compound  space group  system  functional  remark  result
initially bare Cu(100), after adsorbing 23.7 H per nm²  -  removal of one surface atom as CuH(g), 1.01 nm² cell  rev-vdW-DF2//r2SCAN+rVV10  not checked against measurements; a rebuilt layer, which a real surface needn't reach; an upper bound  ΔE_rem (minimum over sites found, any ligands supplied by the surface) 2.79 eV
unsaturated bond on a Ge atom bonded to three other Ge atoms, close to the interface of GeO2 on Ge(001)  -  1.5 Å into the Ge from interface 2, total charge +1, reaction: Ge-H → bare Ge + H in a nearby bond  HSE06 hybrid DFT  one path at one site in one model; the products have a lower arrangement; a carrier stays in the bands, so the reacting atoms have another charge; not checked against measurements  energy of reaction (final minus initial state) 1.28 eV
dehydrated a-SiO2 (strained, exposed Si sites, 1.4 free OH nm⁻²)  -  O atom (in C7H5CoO2; bonded to C) of reacted CoCp(CO)2 (inserted into a surface Si-O bond), adsorption density 0.69 nm⁻²  PBEsol ΔSCF on r2SCAN+rVV10 geometries  its lab check passed, but had no case like this; one small patch, and a learned potential made the glass; the surface is metastable, as it has a lower form; other products may be lower  binding energy Eb of the oxygen 1s level with respect to the vacuum level of the surface without adsorbates (calibrated to one measured line) 537.28 eV; EB(O 1s) − EB(substrate O 1s) -0.90 eV
oxygen vacancy occupied by one hydrogen atom in amorphous InGaZnO4 (quench rate 270 K/ps)  -  mean across sites  HSE06 (relaxed in HSE06)  a learned potential made the glass; not checked against measurements; the RPA puts such levels lower in energy; leaves out sites that trap nothing, so probably too deep for the whole film; some of its traps are shallow in r2SCAN, and may ionise in a larger cell  (+/-) transition level below the conduction band -0.54 eV; depth of the ε(+1/-1) transition level below the CBM, after any downhill hop at each charge -0.67 eV
amorphous In-Zn oxide (In:Zn = 1:3)  -  Zn atom (bonded to 4 O at 1.89 to 2.04 Å) (the higher in coupling of 2 such), defect-free, quenched sample 3  r2SCAN meta-GGA  such values missed their lab check; a learned potential made the glass  ⁶⁷Zn quadrupolar coupling constant C_Q -18.8 MHz; η (EFG) 0.58
B-Nb2O5  C2/c  interstitial Si  DD-RSH-CAM  a lower state may be missing; a less sure level; this method missed its lab check  (4+/3+) transition level above the valence band 3.77 eV; (4+/3+) transition level below the conduction band 1.20 eV; (3+/2+) triple donor level above the valence band 4.67 eV; (3+/2+) triple donor level below the conduction band 0.30 eV
aluminum antimonide  No. 216  shear displacement of 1/2[1-10] across the (111) slip plane, glide set  PBEsol on r2SCAN geometries  not checked against measurements  unstable stacking fault energy γ_usf with in-plane relaxation also allowed 1097 mJ/m²
bare α-Al2O3(0001)  -  etch step NF3(g) → F (on 1 Al) + NF2 (on 1 O) (NF3 breaking its N-F bond), 1.37 nm² cell  HSE06-D3(BJ)//r2SCAN+rVV10  not checked against measurements; a lower path may exist  Ea from the adsorbed state 0.40 eV; TS energy relative to separated reactants -0.16 eV; reverse barrier 1.69 eV; effective activation energy Ea,eff (largest uphill climb from any state to a later one) 0.45 eV
reaction Ru(chd)(CO)3* → Ru(cyclo[CH2CHCHCHCHCH])(CO)3* + H* on Ru(0001) precovered with 7.5 O per nm²  -  1.59 nm² cell, chd: 1,3-cyclohexadiene  optB88-vdW//rev-vdW-DF2  the same calculation in rev-vdW-DF2 missed its lab check on clean surfaces' barriers  intrinsic activation energy of the surface step, from the adsorbed reactant 1.21 eV; apparent activation energy relative to the gas-phase reactant -1.22 eV; ΔΔE_TS (covered − clean, each vs. gas phase) 1.64 eV
YAG (Y3Al5O12)  Ia-3d  B on O's site  HSE06 hybrid DFT  the host's gap may be too narrow  (3+/2+) triple donor level above the valence band 4.02 eV; (3+/2+) triple donor level below the conduction band 2.27 eV; (0/-) acceptor level above the valence band 4.68 eV; (0/-) acceptor level below the conduction band 1.61 eV; (-/2-) double acceptor level above the valence band 5.52 eV; (-/2-) double acceptor level below the conduction band 0.78 eV
OH-terminated amorphous TiO2 (4.1 OH nm⁻²)  -  inhibitor layer of acetic acid (bound by AcOH + OH* → C2H3O2* + H2O), 1.46 nm² supercell  rev-vdW-DF2//r2SCAN+rVV10  r2SCAN+rVV10 missed its lab check on layers' densities and losses; one patch of a glass that a learned potential made  areal density at saturation (limit: no sites left, or further molecules bound more than 1.0 eV less strongly than the first) 4.1 molecules per nm²
hydroxylated monoclinic HfO2(-111), with 2.3 terminal OH and 2.3 bridging OH per nm²  -  surface Hf atom (bonded to 6 O and H; 1.9 Å below the adsorbate-free surface's top heavy atom; one of 2 alike) beside reacted B2H6 (rearranged), coverage 0.76 per nm²  HSE06 ΔSCF on r2SCAN+rVV10 geometries  its lab check passed, but had no case like this; other products may be lower; less sure for a transition metal in a compound  EB(Hf 4f7/2) − EB(substrate Hf 4f7/2) 0.09 eV